Compound, Case, Method, Remark, Result
one Mn atom on free-standing pristine monolayer 1H-MoSe2, where it lands, r2SCAN+rVV10, this method missed its lab check, out-of-plane distance from the centre plane of the sheet 3.34 angstrom
isolated Re atom on a suspended pristine 1T-SnS2 monolayer, at the first-order saddle point of the penetration path, r2SCAN+rVV10, -, out-of-plane distance from the centre plane of the sheet 0.13 angstrom; Bader charge of Re 0.55 e; atomic moment of rhenium by Hirshfeld analysis 0.52 Bohr magnetons; N↑ − N↓ 1 Bohr magnetons; r_min(Re–S) 2.12 angstrom; r_min(Re–Sn) 2.57 angstrom
one Ti atom on free-standing monolayer 1H-WS2 with a vacancy of one W and all its six S neighbours, at the transition state for passing through, r2SCAN+rVV10, -, out-of-plane distance from the centre plane of the sheet 0.48 angstrom; Bader charge of Ti 1.26 e; atomic moment of titanium by Hirshfeld analysis 0.50 Bohr magnetons; N↑ − N↓ 0 Bohr magnetons; r_min(Ti–W) 2.91 angstrom; sheet distortion energy (E_dist) 1.00 eV
one Mo atom on free-standing graphene with a six-atom hole (one ring), where it lands, r2SCAN+rVV10, this method missed its lab check, out-of-plane distance from the centre plane of the sheet 0.00 angstrom
unsupported defect-free monolayer hexagonal BN carrying a single selenium atom, at the maximum of the minimum-energy path through the sheet, r2SCAN+rVV10, bonds of the sheet break open, out-of-plane distance from the sheet's midplane 0.24 angstrom; Bader charge on Se -0.20 e; magnetic moment in the PAW sphere of Se 0.00 μB; shortest distance between the guest Se and the N atoms of the sheet 1.86 angstrom; shortest distance between the guest Se and the B atoms of the sheet 1.93 angstrom; largest atomic shift in the 2D host lattice 2.59 angstrom
single Co adatom on free-standing monolayer h-BN containing a B monovacancy with its 3 edge atoms substituted by O, at the first-order saddle point of the penetration path, r2SCAN+rVV10, -, out-of-plane distance from the centre plane of the sheet 0.20 angstrom; Bader charge of Co 0.50 e; atomic moment of cobalt by Hirshfeld analysis 1.19 Bohr magnetons; N↑ − N↓ 1 Bohr magnetons; r_min(Co–O) 1.85 angstrom; r_min(Co–B) 2.07 angstrom
isolated Y atom on a suspended pristine 1T-SnS2 monolayer, at its final position after adsorption, r2SCAN+rVV10, this method missed its lab check, out-of-plane distance from the centre plane of the sheet 2.70 angstrom
Sn adatom on suspended graphene with a double vacancy in which 4 of the edge carbons are substituted by O, at its final position after adsorption, r2SCAN+rVV10, this method missed its lab check, out-of-plane distance from the centre plane of the sheet 1.33 angstrom
"free-standing h-BN monolayer with one B vacancy and one Cu adatom, at 2% biaxial tensile strain", at the first-order saddle point of the penetration path, r2SCAN+rVV10, -, out-of-plane distance from the centre plane of the sheet 0.00 angstrom; Bader charge of Cu 1.03 e; atomic moment of copper by Hirshfeld analysis 0.82 Bohr magnetons; N↑ − N↓ 2 Bohr magnetons; r_min(Cu–N) 1.75 angstrom; sheet distortion energy (E_dist) 0.30 eV
single K atom on freestanding pristine graphene, at the first-order saddle point of the penetration path, r2SCAN+rVV10, -, out-of-plane distance from the centre plane of the sheet 0.02 angstrom; Bader charge of K 0.76 e; atomic moment of potassium by Hirshfeld analysis 0.18 Bohr magnetons; N↑ − N↓ 3 Bohr magnetons; r_min(K–C) 2.29 angstrom; sheet distortion energy (E_dist) 15.39 eV
single Co atom on free-standing ML 1T-HfSe2 with a top-bottom Se vacancy pair at the shortest possible separation, at its final position after adsorption, r2SCAN+rVV10, this method missed its lab check, out-of-plane distance from the centre plane of the sheet 0.95 angstrom
"one Fe atom on free-standing monolayer 1T-PtS2 with two S vacancies, one in each face and as close as they can be", where it lands, r2SCAN+rVV10, this method missed its lab check, out-of-plane distance from the centre plane of the sheet 1.33 angstrom